First-principles data

Within TPSS, PbSbAsO6 (P312) (remark: doubtful: it includes the strain energy of another functional's geometry) is found to have an alloy formation enthalpy from the P-31m parent compounds PbSb2O6 and PbAs2O6 of 13.32 meV per atom.